r²SCAN predicts that monoclinic LiCu2BP2O8(OH)2 (C2/c) has a mean Li on-site force constant of 46 N/m, a mean Cu on-site force constant of 206 N/m, a mean H on-site force constant of 282 N/m, a mean B on-site force constant of 515 N/m, a mean P on-site force constant of 995 N/m and a mean O on-site force constant of 391 N/m.